Simulation summary

PET-MAD-S 1.6 (machine-learned potential) predicts that monoclinic AgGe2P3 in Cc has a lowest optical-branch frequency at the BZ center (negative for an imaginary mode) of 42.92 cm^-1. SevenNet-l3i5 (machine-learned potential) gives trigonal SrLaZn2Si2 in P-3m1 a lowest optical-branch frequency at the BZ center (negative for an imaginary mode) of 68.26 cm^-1. rVV10 predicts that orthorhombic chlorogermane in Cmc2_1 (at 4 GPa) has a lowest optical-branch frequency at the BZ center (negative for an imaginary mode) of 62.75 cm^-1. PET-OMAD-S (machine-learned potential) predicts that trigonal Au2In2Sn in P3m1 has a lowest optical-branch frequency at the BZ center (negative for an imaginary mode) of 60.73 cm^-1. r2SCAN+D3(BJ) gives C18H12N2Se2 in P-1 (remark: doubtful: it relaxed to a cell whose proportions differ from the given one's by over 8%) a lowest optical-branch frequency at the BZ center (negative for an imaginary mode) of 44.54 cm^-1. PBEsol predicts that TaO2 in I41/a has a lowest optical-branch frequency at the BZ center (negative for an imaginary mode) of 48.43 cm^-1. PBEsol gives trigonal Eu2ZnH6 in P-3m1 a lowest optical-branch frequency at the BZ center (negative for an imaginary mode) of 104.7 cm^-1. PBEsol predicts that rhombohedral AlGaN2 in R-3m has a lowest optical-branch frequency at the BZ center (negative for an imaginary mode) of 195.6 cm^-1. r2SCAN predicts that hexagonal Y3Pt2AuIn3 in P-62m has a lowest optical-branch frequency at the BZ center (negative for an imaginary mode) of 71.13 cm^-1. r2SCAN+D3(BJ) predicts that triclinic C46H44N6S2 in P-1 has a lowest optical-branch frequency at the BZ center (negative for an imaginary mode) of 35.77 cm^-1. PET-OMat-S (machine-learned potential) gives Ca8Pt in Fm-3m a lowest optical-branch frequency at the BZ center (negative for an imaginary mode) of 63.42 cm^-1. PET-OMAD-S (machine-learned potential) predicts that hexagonal Cu2Bi in P6_3/mmc has a lowest optical-branch frequency at the BZ center (negative for an imaginary mode) of -38.04 cm^-1. PET-OMat-S (machine-learned potential) predicts that tetragonal La2RhNiB2N2 in P-4m2 has a lowest optical-branch frequency at the BZ center (negative for an imaginary mode) of 113.3 cm^-1. SevenNet-0 (machine-learned potential) predicts that trigonal NbNi2Cu3Al2 in P3m1 has a lowest optical-branch frequency at the BZ center (negative for an imaginary mode) of 70.99 cm^-1. SevenNet-0 (machine-learned potential) predicts that tetragonal Y6Sc2CN in P4/mmm has a lowest optical-branch frequency at the BZ center (negative for an imaginary mode) of -52.48 cm^-1. EAM (force field) predicts that orthorhombic FePdPtAu5 in Pmm2 (remark: not the ground state) has a lowest optical-branch frequency at the BZ center (negative for an imaginary mode) of 63.92 cm^-1. PET-MAD-S 1.6 (machine-learned potential) gives ZrTa7C4 in Pm a lowest optical-branch frequency at the BZ center (negative for an imaginary mode) of 84.01 cm^-1. PBEsol gives orthorhombic TaNbMo2 in Pmmm (-2% biaxial strain in the (010) plane) a lowest optical-branch frequency at the BZ center (negative for an imaginary mode) of 167.8 cm^-1. PET-OMAD-S (machine-learned potential) gives CdCN2 in I-42d a lowest optical-branch frequency at the BZ center (negative for an imaginary mode) of 31.12 cm^-1. LDA predicts that a sheet of SnSe (+3% biaxial strain in its plane) has a lowest optical-branch frequency at the BZ center (negative for an imaginary mode) of 47.18 cm^-1. SevenNet-l3i5 (machine-learned potential) gives hexagonal Ti4PbSb in P-6m2 a lowest optical-branch frequency at the BZ center (negative for an imaginary mode) of -69.73 cm^-1. PET-OMat-S (machine-learned potential) gives cubic Hf6ScGaN in F-43m a lowest optical-branch frequency at the BZ center (negative for an imaginary mode) of 52.11 cm^-1. LDA gives NbIrPb in F-43m a lowest optical-branch frequency at the BZ center (negative for an imaginary mode) of 161.5 cm^-1. SevenNet-l3i5 (machine-learned potential) gives MoCr3Al2C2 in P3m1 a lowest optical-branch frequency at the BZ center (negative for an imaginary mode) of 63.90 cm^-1. PBEsol predicts that orthorhombic CsNa2As in Pmmn has a lowest optical-branch frequency at the BZ center (negative for an imaginary mode) of 40.25 cm^-1. HSE06 predicts that cubic MnIrCoGe in F-43m has a lowest optical-branch frequency at the BZ center (negative for an imaginary mode) of 177.0 cm^-1. PET-OMat-S (machine-learned potential) predicts that HgZn5S4Te2 in R3 has a lowest optical-branch frequency at the BZ center (negative for an imaginary mode) of 38.16 cm^-1. PBEsol gives Pt4NiHg in P4/mmm a lowest optical-branch frequency at the BZ center (negative for an imaginary mode) of 52.65 cm^-1. PBEsol gives rhombohedral Ni6In in R-3 a lowest optical-branch frequency at the BZ center (negative for an imaginary mode) of 48.04 cm^-1. SevenNet-l3i5 (machine-learned potential) predicts that Sc2Pt8P in P4/mmm has a lowest optical-branch frequency at the BZ center (negative for an imaginary mode) of 51.26 cm^-1. PBEsol predicts that rhombohedral CdGaSbSe in R3m has a lowest optical-branch frequency at the BZ center (negative for an imaginary mode) of 37.91 cm^-1. MACE-MPA-0 (machine-learned potential) gives CuSnCl3 in Pm a lowest optical-branch frequency at the BZ center (negative for an imaginary mode) of 16.60 cm^-1.